| Crystal | System | Theory | Remark | ΔEB(Co 2p3/2) relative to the substrate line [eV] |
|---|---|---|---|---|
| clean Co(0001) surface | surface Co atom (bonded to 9 Co, and to Cl and Ti of the adsorbate; 0.2 Å above the adsorbate-free surface's top heavy atom) beside the adsorbed product of the step TiCl4 → TiCl3* + Cl*, surface coverage 1.19 nm⁻² | RPBE ΔSCF on r2SCAN+rVV10 geometries | its lab check passed, but had no case like this; the product may have lower forms; about the mean of a spin-split line | -0.19 |